Calculated properties

- Ca3Lu4O9 in C2/m, (203) face: r²SCAN E_surf 1.34 J m-2
- PtCu3 in I4132, (111) face, slab: large: r²SCAN E_ads of H2O (r2SCAN) -0.47 eV, E_ads of NH3 (r2SCAN) -0.91 eV, H2O adsorption energy minus NH3 adsorption energy with the r2SCAN meta-GGA functional 0.44 eV
- Sr3IrO6 in Pa-3: HSE06 theoretical minimum direct band gap 1.87 eV
- NiPd3 in P-3m1: r²SCAN bulk elastic modulus 180 GPa
- Y7N3Te6 in P-31m: r²SCAN+rVV10 density 5.88 g/cc, E_compound − E_competing phases 298 meV/atom, cohesive energy of the solid 5.26 eV/atom, total DOS at the Fermi energy 0.19 per eV per atom
- CoNiGeAs in Pmn21: r²SCAN+rVV10 net magnetic moment μ 0.17 μ_B/atom
- SrCa2Sn3Te6 in P-3m1: r²SCAN high-frequency dielectric constant ε_∞ (r2SCAN) 11.03
- Cs10ICl9 in P4/mmm: r²SCAN+rVV10 theoretical minimum direct band gap 3.99 eV